formula & symmetry & case & theory & remark & result \\
\hline
HfRhAl & Pnma & (010) facet, film 8.5 angstroms in thickness & DFT (r2SCAN) & - & mean nearest-neighbour distance 2.549 Å; extent of the slab's atomic coordinates along the surface normal 6.590 Å; min. internuclear distance 2.508 Å \\
hexagonal yttrium indium oxide & P6$_{3}$cm & Dy atom occupying an Y lattice site (Dy$_\text{Y}$) (site 2 of 2), 1 out of 6 & PBEsol+SOC & - & total spin moment m$_{s}$ of the cell 4.912 μB; max. atomic spin moment m$_{s}$ 4.757 μB; maximum absolute local orbital moment 2.756 μB \\
Mg2Rh & P-62m & (10-10) surface, 12.9 Å film & DFT (r2SCAN) & - & mean nearest-neighbour distance 2.622 Å; extent of the slab's atomic coordinates along the surface normal 11.27 Å; min. internuclear distance 2.558 Å \\
Fr$_{2}$Se$_{3}$ & Cmc2$_{1}$ & - & TASK & - & theoretical minimum direct energy gap 1.768 eV \\
fluorite uranium dioxide & - & N atom occupying an O lattice site (N$_\text{O}$), 1 out of 16 & MACE-MPA-0 (machine-learned potential) & - & energy of substitution 2.64 eV \\
ZnGeSbAs & I2$_{1}$2$_{1}$2$_{1}$ & - & DFT (PBEsol) & - & enthalpy of formation -0.02 eV atom⁻¹ \\
Ti3CoZn2 & P4/mmm & Ni substituting for Co, 1 in 4 & MS-PBEl & doubtful: it includes the strain energy of another functional's geometry & energy of substitution -1.11 eV \\
Al5N2PSb2 & Imm2 & - & DFT (PBEsol) & - & volume per atom 16.8 Å^3/atom \\